Calculated properties

| Formula | Case | Functional | Remark | Result |
|---|---|---|---|---|
| α-cristobalite SiO₂(101) with 4.9 × 10¹⁴ F atoms per cm² | ligand transfer F* + Al(C2H5)3 → C2H5* + AlF(C2H5)2, which hands C2H5 to a top Si atom (originally bonded to 3 O and 1 F), 1.63 nm² slab cell | transition-state theory on rev-vdW-DF2//r2SCAN+rVV10 | r2SCAN+rVV10 missed its lab check on barriers; a higher saddle may lie on the way | log10 of the rate coefficient in s⁻¹ for crossing the activation barrier from the adsorbed state, 150 °C 2.4; log10 of the rate coefficient in s⁻¹ for crossing the activation barrier from the adsorbed state, 250 °C 4.1; log10 of the rate coefficient in s⁻¹ for crossing the activation barrier from the adsorbed state, 350 °C 5.3 |
| otherwise clean (110)-oriented GaAs surface | reaction CH3* + H* → CH4(g) (recombinative desorption) at two bonded surface atoms (Ga-CH3 and P-H), in-plane supercell area 1.35 nm² | transition-state theory on RPBE//r2SCAN+rVV10 | r2SCAN+rVV10 missed its lab check on barriers; a higher saddle may lie on the way | log k (base 10, s⁻¹), 400 °C 0.1; log k (base 10, s⁻¹), 550 °C 2.5; log k (base 10, s⁻¹), 700 °C 4.2 |
| H-covered Si(111) | reaction GaCH3(g) + H* → GaH(CH3)* (insertion in a surface bond) at a surface Si atom, 1.15 nm² cell | transition-state theory on HSE06-D3(BJ)//r2SCAN+rVV10 | not checked against measurements | lg(k/s⁻¹), adsorbed state → TS, at 800 °C 9.3; lg(k/s⁻¹), adsorbed state → TS, at 1000 °C 9.7 |
| bare β-Si3N4(0001) | etch step Br2(g) → Br (on 1 N and 1 Si) + Br (on 1 Si) (Br2 breaking its Br-Br bond), 1.50 nm² cell | transition-state theory on HSE06-D3(BJ)//r2SCAN+rVV10 | not checked against measurements; a lower path may exist; the surface is metastable, as it has a lower form | log₁₀[k(25 °C)/s⁻¹] for reaction from the adsorbed complex 3.3; log₁₀[k(250 °C)/s⁻¹] for reaction from the adsorbed complex 7.3; log₁₀[k(600 °C)/s⁻¹] for reaction from the adsorbed complex 9.4 |
| Si0.5Ge0.5(100)-(2×1), with one Cl on each dimer atom | etch step (*Si)GeCl3 + Cl(g) → *Si• + GeCl4(g) (Cl• breaking the last Ge-Si back bond, from the Ge side; once the site has reacted with 2 Cl2), at a site where one Ge atom starts bonded to Cl at 2.17, Cl at 2.17, Cl at 2.17, Si at 2.52 Å, 1.22 nm² cell | transition-state theory on rev-vdW-DF2//r2SCAN+rVV10 | r2SCAN+rVV10 missed its lab check on barriers; includes the strain of a crowded layer; one random arrangement of the alloy; semilocal DFT tends to lower or remove radicals' barriers | log10 of the rate coefficient in s⁻¹ for crossing the activation barrier from the adsorbed state, 25 °C 8.7; log10 of the rate coefficient in s⁻¹ for crossing the activation barrier from the adsorbed state, 250 °C 10.2; log10 of the rate coefficient in s⁻¹ for crossing the activation barrier from the adsorbed state, 600 °C 11.1 |
| hydroxylated bixbyite In2O3(111), with 3.4 bridging OH per nm² | reaction O-H* + O-GaEt2* → (O)2GaEt* + C2H6 (later ligand exchange; following O-H* + GaEt3 → O-GaEt2* + C2H6; the grafted Ga is bonded to one O and one OH of the surface), 1.78 nm² cell | transition-state theory on rev-vdW-DF2//r2SCAN+rVV10 | r2SCAN+rVV10 missed its lab check on barriers; a lower path may exist | log k (base 10, s⁻¹), 100 °C -7.2; log k (base 10, s⁻¹), 200 °C -2.8; log k (base 10, s⁻¹), 300 °C 0.1; log k (base 10, s⁻¹), 400 °C 2.1 |
| TiN(111), with a full layer of NH in the places of the next N | reaction N-H* + AlCl3 → N-AlCl2* + HCl (first ligand exchange), 0.93 nm² cell | transition-state theory on RPBE//r2SCAN+rVV10 | r2SCAN+rVV10 missed its lab check on barriers | lg(k/s⁻¹), adsorbed state → TS, at 100 °C 0.8; lg(k/s⁻¹), adsorbed state → TS, at 200 °C 3.3; lg(k/s⁻¹), adsorbed state → TS, at 300 °C 4.9; lg(k/s⁻¹), adsorbed state → TS, at 400 °C 6.1 |
| Ge(110) with a single fluorine atom chemisorbed on each first-layer germanium atom | etch step (*Ge)GeF3 + *Ge-F → *Ge + *Ge + GeF4(g) (GeF4 leaving, with a neighbour's F; once the site has reacted with 2 F2), A_cell = 1.36 nm² | transition-state theory on RPBE//r2SCAN+rVV10 | r2SCAN+rVV10 missed its lab check on barriers | log10 of the first-order rate constant (s⁻¹) for crossing the reaction barrier at 25 °C 3.1; log10 of the first-order rate constant (s⁻¹) for crossing the reaction barrier at 250 °C 7.2; log10 of the first-order rate constant (s⁻¹) for crossing the reaction barrier at 600 °C 9.5 |
| adsorbate-free Al(111) | reaction SiCl4 → SiCl3* + Cl* (dissociative adsorption), in-plane supercell area 1.10 nm² | transition-state theory on r2SCAN+rVV10 | this method missed its lab check on barriers | lg(k/s⁻¹), adsorbed state → TS, at 300 °C 4.8; lg(k/s⁻¹), adsorbed state → TS, at 400 °C 6.0 |
| clean (111) surface of bixbyite Y₂O₃ | ligand transfer O* + BF3 → O-BF2* + F*, which hands F to a top Y atom (originally bonded to 5 O), 1.94 nm² slab cell | transition-state theory on ωB97M-V//r2SCAN+rVV10 | not checked against measurements; the ligand ends on another atom | log10 of the rate coefficient in s⁻¹ for crossing the activation barrier from the adsorbed state, 150 °C 7.9; log10 of the rate coefficient in s⁻¹ for crossing the activation barrier from the adsorbed state, 250 °C 9.0; log10 of the rate coefficient in s⁻¹ for crossing the activation barrier from the adsorbed state, 350 °C 9.8 |
| clean (110) surface of GaSb | reaction Zn(C2H5)2(g) → ZnC2H5* + C2H5* (dissociative adsorption; ZnC2H5 goes to the Sb atom and C2H5 to the Ga atom) at two bonded surface atoms (bare Ga and bare Sb), in-plane supercell area 1.58 nm² | transition-state theory on HSE06-D3(BJ)//r2SCAN+rVV10 | r2SCAN+rVV10 missed its lab check on barriers | lg(k/s⁻¹), adsorbed state → TS, at 400 °C 11.3; lg(k/s⁻¹), adsorbed state → TS, at 550 °C 11.4; lg(k/s⁻¹), adsorbed state → TS, at 700 °C 11.5 |
| a-HfO₂ with 6.7 OH/nm² | reaction O-H* + O-HfCl3* → (O)2HfCl2* + HCl (later ligand exchange; following O-H* + HfCl4 → O-HfCl3* + HCl; the grafted Hf is bonded to one O and one OH of the surface), in-plane supercell area 1.19 nm² | transition-state theory on ωB97M-V//r2SCAN+rVV10 | r2SCAN+rVV10 missed its lab check on barriers; a higher saddle may lie on the way; may be largely strain; one patch of a glass that a learned potential made; the products lie above the transition state | log k (base 10, s⁻¹), 100 °C -0.8; log k (base 10, s⁻¹), 200 °C 1.9; log k (base 10, s⁻¹), 300 °C 3.7; log k (base 10, s⁻¹), 400 °C 4.9 |